First-principles data

Task: estimate the scalar-relativistic r²SCAN result for a two-atom system of uncharged O and Sr in free space (lowest electronic state found, spin-unrestricted).
Answer: net unpaired electron count at an internuclear distance of 0.45 Å 0.00, net unpaired electron count at an internuclear distance of 0.5 Å 2, net unpaired electron count at an internuclear distance of 0.6 Å 0.00, net unpaired electron count at an internuclear distance of 0.7 Å 0.00, net unpaired electron count at an internuclear distance of 0.8 Å 0.00 and net unpaired electron count at an internuclear distance of 0.9 Å 0.00

Task: estimate the scalar-relativistic r²SCAN result for an isolated pair of neutral Ba and Re atoms (lowest electronic state found, spin-unrestricted).
Answer: net unpaired electron count at an internuclear distance of 1.6 Å 1, net unpaired electron count at an internuclear distance of 1.8 Å 1, net unpaired electron count at an internuclear distance of 2 Å 3, net unpaired electron count at an internuclear distance of 2.2 Å 3 and net unpaired electron count at an internuclear distance of 2.4 Å 3

Q: What does scalar-relativistic Hartree-Fock give for a two-atom system of uncharged Li and Be in free space (lowest electronic state found, spin-unrestricted) (remark: unlike r2SCAN's)?
A: The net unpaired electron count at an internuclear distance of 1.3 Å is 3 and the net unpaired electron count at an internuclear distance of 1.4 Å is 3.

Q: What does scalar-relativistic MP2 give for a two-atom system of uncharged Ne and Ti in free space (lowest electronic state found, spin-unrestricted) (remark: unlike r2SCAN's)?
A: The net unpaired electron count at an internuclear distance of 0.125 Å is 0.00, the net unpaired electron count at an internuclear distance of 0.2 Å is 2, the net unpaired electron count at an internuclear distance of 1.8 Å is 2, the net unpaired electron count at an internuclear distance of 2 Å is 2, the net unpaired electron count at an internuclear distance of 2.2 Å is 2 and the net unpaired electron count at an internuclear distance of 2.4 Å is 2.

Q: What does scalar-relativistic CCSD(T) give for a two-atom system of uncharged Li and N in free space (lowest electronic state found, spin-unrestricted) (remark: unlike r2SCAN's)?
A: The net unpaired electron count at an internuclear distance of 1.1 Å is 0.00.

Task: estimate the scalar-relativistic LDA result for an isolated pair of neutral He and Ta atoms (lowest electronic state found, spin-unrestricted) (remark: unlike r2SCAN's).
Answer: net unpaired electron count at an internuclear distance of 1.6 Å 3 and net unpaired electron count at an internuclear distance of 1.8 Å 3

Task: estimate the scalar-relativistic PBE0 result for a two-atom system of uncharged Ti and Xe in free space (lowest electronic state found, spin-unrestricted) (remark: unlike r2SCAN's).
Answer: net unpaired electron count at an internuclear distance of 0.3 Å 2, net unpaired electron count at an internuclear distance of 0.35 Å 2, net unpaired electron count at an internuclear distance of 1.5 Å 2 and net unpaired electron count at an internuclear distance of 1.8 Å 2

Task: estimate the scalar-relativistic ωB97M-V result for a two-atom system of uncharged Ar and Rb in free space (lowest electronic state found, spin-unrestricted) (remark: unlike r2SCAN's).
Answer: net unpaired electron count at an internuclear distance of 1.1 Å 1

Q: What does scalar-relativistic r²SCAN give for a two-atom system of uncharged Zn and Y in free space (lowest electronic state found, spin-unrestricted)?
A: The net unpaired electron count at an internuclear distance of 0.25 Å is 3, the net unpaired electron count at an internuclear distance of 0.3 Å is 1, the net unpaired electron count at an internuclear distance of 0.35 Å is 1, the net unpaired electron count at an internuclear distance of 0.4 Å is 1, the net unpaired electron count at an internuclear distance of 0.45 Å is 1 and the net unpaired electron count at an internuclear distance of 0.5 Å is 1.

Q: What does scalar-relativistic PBE0 give for a two-atom system of uncharged Ga and Tc in free space (lowest electronic state found, spin-unrestricted) (remark: unlike r2SCAN's)?
A: The net unpaired electron count at an internuclear distance of 0.3 Å is 0.00, the net unpaired electron count at an internuclear distance of 1.3 Å is 0.00 and the net unpaired electron count at an internuclear distance of 1.5 Å is 2.

Q: What does scalar-relativistic r²SCAN give for an isolated pair of neutral Y and Cs atoms (lowest electronic state found, spin-unrestricted)?
A: The net unpaired electron count at an internuclear distance of 0.9 Å is 0.00, the net unpaired electron count at an internuclear distance of 1 Å is 2, the net unpaired electron count at an internuclear distance of 1.1 Å is 2, the net unpaired electron count at an internuclear distance of 1.2 Å is 0.00, the net unpaired electron count at an internuclear distance of 1.3 Å is 2 and the net unpaired electron count at an internuclear distance of 1.4 Å is 4.

Q: What does scalar-relativistic r²SCAN give for a two-atom system of uncharged Cd and Au in free space (lowest electronic state found, spin-unrestricted)?
A: The net unpaired electron count at an internuclear distance of 1.6 Å is 1, the net unpaired electron count at an internuclear distance of 1.8 Å is 1, the net unpaired electron count at an internuclear distance of 2 Å is 1, the net unpaired electron count at an internuclear distance of 2.2 Å is 1 and the net unpaired electron count at an internuclear distance of 2.4 Å is 1.